Calculated properties

r2SCAN meta-GGA run on La4RhSi3 in Pmm2 finished: NN Rh–Si separation = 2.50 Å, dNN(Si–Si) = 2.51 Å, NN La–Rh separation = 3.11 Å, NN La–Si separation = 3.12 Å